{"compound": "magnesia (MgO)", "system": "substitutional sodium impurity at the magnesium site adjacent to a substitutional scandium impurity at the magnesium site, charge 0, atom: Sc with 6 O at 2.08 to 2.13 Å, part of the defect", "method": "HSE06 ΔSCF on r²SCAN geometries", "remark": "such values missed their lab check, which had only other elements", "Sc 2p core-level shift with respect to Sc_Mg in the +1 charge state [eV]": -0.45}
{"compound": "Si(111), with one H on each top Si atom, after 5.2 exchanges per nm² of H for Cl", "system": "one impact of a neutral 25 eV Ar atom, incident along the normal, aimed at a point 0.1 Å from the highest Si atom, on a line that passes 0.10 Å from H 1.5 Å above the top and 0.10 Å from Si at the top, slab at 0 K, depths below the host's highest atom, negative above it", "method": "r²SCAN molecular dynamics", "remark": "one trajectory, not a mean", "lattice kinetic energy of the slab at time 1.2 fs [eV]": 0.00, "lattice kinetic energy of the slab at time 7.1 fs [eV]": 0.00, "lattice kinetic energy of the slab at time 13 fs [eV]": 0.03, "lattice kinetic energy of the slab at time 19 fs [eV]": 0.47, "lattice kinetic energy of the slab at time 22.2 fs [eV]": 2.38, "lattice kinetic energy of the slab at time 26.2 fs [eV]": 9.29}
{"compound": "clean m-HfO2(-111)", "system": "surface O atom (bonded to H and 2 Hf; 0.1 Å above the adsorbate-free surface's top heavy atom) beside reacted H2Se (split into HSe (on Hf) and H (on O)), coverage 0.76 per nm²", "method": "HSE06 ΔSCF on r²SCAN+rVV10 geometries", "remark": "its lab check passed, but had no case like this; other products may be lower", "O 1s core-level binding energy (CLBE, from the surface's pre-adsorption vacuum level, aligned to one measured peak) [eV]": 536.96, "oxygen 1s core-electron binding energy shift (ΔCEBE) from the same level in the substrate [eV]": 1.48}
{"compound": "tellurobismuthite (bismuth(III) telluride)", "system": "platinum interstitial", "method": "DD-RSH-CAM", "remark": "this charge state isn't settled", "d_min(Pt–Te), q = +3 [Å]": 2.76, "d_min(Pt–Te), q = +2 [Å]": 2.73, "d_min(Pt–Te), q = 0 [Å]": 2.56}
{"compound": "AlHF2* → AlHF* + F* on Ir(111)", "method": "harmonic transition-state theory on RPBE//rev-vdW-DF2", "remark": "a bond is so stretched that an adsorbate may be little more than its pieces; no saddle was found on the path", "log10(kf/s⁻¹) at 200 °C": 1.2, "log10(kf/s⁻¹) at 300 °C": 3.4, "log10(kf/s⁻¹) at 400 °C": 4.9}
{"compound": "H_i in the interfacial region of Si4O5N2 on Si(001)", "system": "1.3 Å into the Si from interface 1, bonded to 1 N at charge +1, bonded to 1 Si at charge -1, Fermi level at the VBM of Si, against H2 molecules", "method": "DFT (r2SCAN)", "remark": "one site in one model; not checked against measurements", "defect formation energy in charge state -1 [eV]": 1.50}
{"compound": "AlClI2* → AlI2* + Cl* on the Al-terminated NiAl(100) surface", "method": "harmonic transition-state theory on optB88-vdW//rev-vdW-DF2", "remark": "the same calculation in rev-vdW-DF2 missed its lab check on barriers; an adsorbate has partly split", "log₁₀(k_−1/s⁻¹), reverse step, per site with θ = 1 for each reacting adsorbate, T = 300 °C": 9.3}
{"compound": "breaking of the Ge-O bond in a cluster model of SiGe, GeH(SiH3)2-OH, on reaction with HF in the aqueous phase", "system": "3 further explicit waters, etchant at 1 mol/L, associative path", "method": "LC-ωPBE-D3(BJ)/SMD//B3LYP-D4", "remark": "this method missed its lab check", "ΔG of the reactant complex vs. separated reactants (25 °C) [kJ mol⁻¹]": 16.0, "Gibbs activation energy ΔG‡ of TS1 measured from the separate reactants (4 H transfers with formation of the Ge-F bond, 25 °C) [kJ mol⁻¹]": 60.7, "relative Gibbs energy of the intermediate adduct (25 °C, separated reactants taken as zero) [kJ mol⁻¹]": 8.1, "relative Gibbs energy of the post-reaction complex (25 °C, separated reactants as zero) [kJ mol⁻¹]": 9.5}